First-principles data

At the hybrid DFT (HSE06) level, the Ta(Ga) defect in luzonite-type Ga₃AlAs₄ (ordered alloy) shows a shortest Ta–As bond length, q = +2 of 2.49 Å, a Δr(Ta) from the lattice site, q = +2 of 0.02 Å, a shortest Ta–As bond length, q = +1 of 2.50 Å, a Δr(Ta) from the lattice site, q = +1 of 0.02 Å, a shortest Ta–As bond length, q = 0 of 2.52 Å and a Δr(Ta) from the lattice site, q = 0 of 0.01 Å.